Simulation summary

1. Al3B2As4Sb [R3m, #160]: DFT-LDA density of states within about 0.2 eV of the Fermi energy 0.093 states/eV per atom
2. CdO (cadmium oxide) [Fm-3m, #225], uniaxially strained by -1.6% along [001]: WC density of states within about 0.2 eV of the Fermi energy 0.196 states/eV per atom, average v_F 2.288 10⁵ m/s
3. InPdSb [P4/nmm, #129]: DFT (PBEsol) density of states within about 0.2 eV of the Fermi energy 0.424 states/eV per atom, orientationally averaged unscreened plasma frequency 5.750 eV, intraband plasma frequency ω_p (E ∥ ab) 6.254 eV, mean ρ_0 × λ over crystal directions 12.42 10⁻¹⁶ Ω m², in-plane ρ_0 × λ (⊥ c) 10.58 10⁻¹⁶ Ω m², c-axis resistivity scaling figure of merit (ρ_0λ) 19.05 10⁻¹⁶ Ω m²
4. AlCo3W2 [Cmmm, #65], -1.2% isotropic strain within the (001) plane: TM density of states within about 0.2 eV of the Fermi energy 0.745 states/eV per atom
5. Zn4PdY [R3m, #160]: r2SCAN-L density of states within about 0.2 eV of the Fermi energy 0.538 states/eV per atom
6. VNbHf2N2 [Pm, #6]: DFT (r2SCAN) density of states within about 0.2 eV of the Fermi energy 0.353 states/eV per atom, orientationally averaged unscreened plasma frequency 2.539 eV, mean ρ_0 × λ over crystal directions 28.42 10⁻¹⁶ Ω m²
7. TaMo2W [P4/mmm, #123], cell parameters taken from WMo2Cr: DFT-LDA density of states within about 0.2 eV of the Fermi energy 0.435 states/eV per atom, average v_F 8.151 10⁵ m/s
8. Ir2Ni [P-3m1, #164], cell parameters taken from RuIr2: r2SCAN+rVV10 density of states within about 0.2 eV of the Fermi energy 1.024 states/eV per atom, average v_F 4.425 10⁵ m/s, spin polarization near the Fermi level -19.81 %, maximum atom-resolved spin moment 0.806 μB
9. GaZnNb4C2 [P-6m2, #187]: hybrid DFT (HSE06) density of states within about 0.2 eV of the Fermi energy 0.317 states/eV per atom
10. Pd6MgCa [P4/mmm, #123]: DFT-LDA density of states within about 0.2 eV of the Fermi energy 0.912 states/eV per atom
11. RuSe2 [P42/mnm]: DFT (r2SCAN) density of states within about 0.2 eV of the Fermi energy 0.479 states/eV per atom
12. HgZn2AgMg2 [C2/m, #12], +1.5% isotropic strain within the (001) plane: WC density of states within about 0.2 eV of the Fermi energy 0.273 states/eV per atom
13. Al2PtHf6 [P-62m, #189], at 2 GPa: OFR2 density of states within about 0.2 eV of the Fermi energy 0.793 states/eV per atom
14. Si5C [I-4m2, #119], under biaxial strain of +2.25% in the (001) plane, other dimensions fixed: DFT (r2SCAN) density of states within about 0.2 eV of the Fermi energy 0.025 states/eV per atom, E(ε) − E(0) 13.51 meV atom⁻¹, average in-plane stress (tensile positive) 5.603 GPa
15. Ga3Ru2 [I4/mmm, #139], uniaxially strained by +1.5% along [100]: OFR2 density of states within about 0.2 eV of the Fermi energy 0.391 states/eV per atom, E(ε) − E(0) 1.315 meV atom⁻¹, uniaxial stress (tension positive) 3.378 GPa
16. Ba (barium) [Im-3m, #229], under biaxial strain of +3% in the (001) plane, other dimensions fixed: DFT (r2SCAN) density of states within about 0.2 eV of the Fermi energy 1.306 states/eV per atom, average v_F 3.645 10⁵ m/s, orientationally averaged unscreened plasma frequency 2.676 eV, intraband plasma frequency ω_p (E ∥ ab) 2.697 eV, intraband plasma frequency ω_p (E ∥ c) 2.635 eV, mean ρ_0 × λ over crystal directions 28.61 10⁻¹⁶ Ω m²
17. AlAgPd2 [P4/mmm, #123]: LAK density of states within about 0.2 eV of the Fermi energy 0.296 states/eV per atom, average v_F 9.011 10⁵ m/s
18. W2IrNi [Pmm2]: SOGGA11 density of states within about 0.2 eV of the Fermi energy 0.684 states/eV per atom, average v_F 4.115 10⁵ m/s, shear modulus (VRH average) 129.6 GPa, E_Hill 337.1 GPa, ν_H 0.301, speed of sound (longitudinal, polycrystalline) 5.069 km s⁻¹
19. ScTe (scandium monotelluride) [P6_3/mmc, #194]: optB86b-vdW density of states within about 0.2 eV of the Fermi energy 0.595 states/eV per atom
20. ZnCaSi [Imma, #74], cell parameters taken from CaAlSi: DFT (r2SCAN) density of states within about 0.2 eV of the Fermi energy 0.327 states/eV per atom, orientationally averaged unscreened plasma frequency 5.331 eV, mean ρ_0 × λ over crystal directions 14.94 10⁻¹⁶ Ω m²
21. SnTa3 [Pm-3n, #223], -3.6% isotropic strain within the (001) plane: HSE12s density of states within about 0.2 eV of the Fermi energy 0.742 states/eV per atom, E(ε) − E(0) 64.66 meV atom⁻¹, average in-plane stress (tensile positive) -15.79 GPa
22. AlCo2Si2 [P-3m1, #164]: DFT (r2SCAN) density of states within about 0.2 eV of the Fermi energy 0.284 states/eV per atom, shear modulus (VRH average) 113.5 GPa, E_Hill 285.9 GPa, single-crystal elastic constant C11 347.7 GPa, single-crystal elastic constant C12 100.0 GPa, single-crystal elastic constant C13 112.7 GPa
23. Ni4CoMn [Pmm2, #25], at 5 GPa: vdW-DF2 density of states within about 0.2 eV of the Fermi energy 1.478 states/eV per atom, spin polarization near the Fermi level -29.20 %, maximum atom-resolved spin moment 2.889 μB
24. Pt2BaAs [I-42d, #122], uniaxially strained by -2% along [110]: DFT (r2SCAN) (remark: doubtful) density of states within about 0.2 eV of the Fermi energy 0.272 states/eV per atom